Simulation summary

C4H8F2O6Pb2S2 [C2/c] by r²SCAN+rVV10 → 2p orbital population per C atom (occupied states) 3.2, carbon 2p band centre (filled states only, valence band top at zero) -4.53 eV, 2p orbital population per O atom (occupied states) 4.8, oxygen 2p band centre (filled states only, valence band top at zero) -2.91 eV, 3p orbital population per S atom (occupied states) 1.5, sulfur 3p band centre (filled states only, valence band top at zero) -6.23 eV